Simulation summary

## Zr₃S₂Te₂Se₂ in P1
r2SCAN+D3(BJ) results
enthalpy of mixing ΔH_mix from the R3 end members Zr₃S₂Se₄ and Zr₃S₂Te₄: 7.034 meV per atom